Task: estimate the LDA (VWN) result for hexagonal Sn₃Al (No. 187) (remark: doubtful).
Answer: near-Fermi-level density of states (DOS, window half-width ≈ 0.2 eV) 0.524 states/eV per atom and average vF 10.55 10⁵ m/s

Task: estimate the LDA result for rhombohedral ordered Sn₀.₄Ge₀.₂Si₀.₄ (No. 160) (-2% biaxial strain parallel to (0001)).
Answer: near-Fermi-level density of states (DOS, window half-width ≈ 0.2 eV) 0.040 states/eV per atom, E_strain 10.20 meV per atom and average in-plane normal stress (+ tensile, − compressive) -3.340 GPa